Calculated properties

Calculations on FeSi-type PtAl (r2SCAN lattice parameters and atomic positions) with r2SCAN + Boltzmann transport with a constant mean free path (remark: this method missed its lab check) yield an apparent carrier density 1/(e·abs(⟨RH⟩)) at 295 K of 0.414 ×10²² cm⁻³ and a ratio of Hall mobility to mean free path (in nm) at 295 K of 4.04 cm²/Vs.
Calculations on AlB2-type NbB2 (P6/mmm) (r2SCAN lattice parameters and atomic positions) with PBEsol + Boltzmann transport with a constant mean free path (remark: the same calculation in r2SCAN missed its lab check) yield an apparent carrier density 1/(e·abs(⟨RH⟩)) at 295 K of 5.13 ×10²² cm⁻³ and a ratio of Hall mobility to mean free path (in nm) at 295 K of 2.02 cm²/Vs.
Calculations on B2 MgTl (Pm-3m) (r2SCAN structure) with PBEsol + Boltzmann transport with a constant mean free path (remark: the same calculation in r2SCAN missed its lab check) yield an apparent carrier density 1/(e·abs(⟨RH⟩)) at 295 K of 8.62 ×10²² cm⁻³ and a ratio of Hall mobility to mean free path (in nm) at 295 K of 0.823 cm²/Vs.
With LAK + Boltzmann transport with a constant mean free path, we obtain for LuB4 (P4/mbm) (r2SCAN lattice parameters and atomic positions) (remark: the same calculation in r2SCAN missed its lab check; so anisotropic that a polycrystal's value can lie far from the mean) an apparent carrier density 1/(e·abs(⟨RH⟩)) at 295 K of 1.31 ×10²² cm⁻³ and a ratio of Hall mobility to mean free path (in nm) at 295 K of 1.67 cm²/Vs.
With LAK + Boltzmann transport with a constant mean free path, we obtain for C49-TiSi2 (DFT-r2SCAN optimised structure, a0 < c0 < b0) (remark: the same calculation in r2SCAN missed its lab check; so anisotropic that a polycrystal's value can lie far from the mean) an apparent carrier density 1/(e·abs(⟨RH⟩)) at 295 K of 1.88 ×10²² cm⁻³ and a ratio of Hall mobility to mean free path (in nm) at 295 K of 1.47 cm²/Vs.
With HSE06 + Boltzmann transport with a constant mean free path, we obtain for Hf3Al3C5 (P63/mmc) (r2SCAN lattice parameters and atomic positions) (remark: the same calculation in r2SCAN missed its lab check; so anisotropic that a polycrystal's value can lie far from the mean; numerically unsure, as it hardly conducts in one direction) an apparent carrier density 1/(e·abs(⟨RH⟩)) at 295 K of 1.26 ×10²² cm⁻³.
Calculations on CaSn (Cmcm) (r2SCAN structure, axes c < a < b) with r2SCAN + Boltzmann transport with a constant mean free path (remark: this method missed its lab check) yield an apparent carrier density 1/(e·abs(⟨RH⟩)) at 295 K of 0.848 ×10²² cm⁻³ and a ratio of Hall mobility to mean free path (in nm) at 295 K of 2.32 cm²/Vs.
Calculations on Sr3Tl5 (Cmcm) (after r2SCAN structural relaxation, unit cell with b < a < c) with PBEsol + Boltzmann transport with a constant mean free path (remark: the same calculation in r2SCAN missed its lab check) yield an apparent carrier density 1/(e·abs(⟨RH⟩)) at 295 K of 4.76 ×10²² cm⁻³ and a ratio of Hall mobility to mean free path (in nm) at 295 K of 0.453 cm²/Vs.
Calculations on Ba2Bi3 (Immm) (r2SCAN-relaxed structure, a < b < c) with r2SCAN + Boltzmann transport with a constant mean free path (remark: this method missed its lab check; without dispersion, so weakly bound layers or chains may lie too far apart; so anisotropic that a polycrystal's value can lie far from the mean) yield an apparent carrier density 1/(e·abs(⟨RH⟩)) at 295 K of 0.440 ×10²² cm⁻³ and a ratio of Hall mobility to mean free path (in nm) at 295 K of 5.25 cm²/Vs.
Calculations on CrB-type ScSi (Cmcm) (r2SCAN structure, axes c < a < b) with PBEsol + Boltzmann transport with a constant mean free path (remark: the same calculation in r2SCAN missed its lab check; so anisotropic that a polycrystal's value can lie far from the mean) yield an apparent carrier density 1/(e·abs(⟨RH⟩)) at 295 K of 4.99 ×10²² cm⁻³ and a ratio of Hall mobility to mean free path (in nm) at 295 K of 0.850 cm²/Vs.
With HSE06 + Boltzmann transport with a constant mean free path, we obtain for CaMo6S8 (R-3) (r2SCAN lattice parameters and atomic positions) (remark: the same calculation in r2SCAN missed its lab check) an apparent carrier density 1/(e·abs(⟨RH⟩)) at 295 K of 0.586 ×10²² cm⁻³ and a ratio of Hall mobility to mean free path (in nm) at 295 K of 2.50 cm²/Vs.
Calculations on Pd2Be (I4/mmm) (r2SCAN lattice parameters and atomic positions) with r2SCAN + Boltzmann transport with a constant mean free path (remark: this method missed its lab check; the bands' parts of the mean Hall coefficient nearly cancel, so unequal scattering could change even its sign) yield an apparent carrier density 1/(e·abs(⟨RH⟩)) at 295 K of 23.3 ×10²² cm⁻³ and a ratio of Hall mobility to mean free path (in nm) at 295 K of 0.295 cm²/Vs.